Calculated properties

the study of a defect in HSE06 (with r²SCAN's lattice and size correction) gives Tc at the Mo position (Tc(Mo)) in actinium molybdenum oxide Ac2Mo3O12 in C2/c a dopant donor level below the conduction-band bottom, by HSE06 of 2.26 eV, a defect's acceptor level by HSE06, above the valence-band top of 4.07 eV and a defect's deepest level by HSE06, from the nearer band edge of 2.26 eV.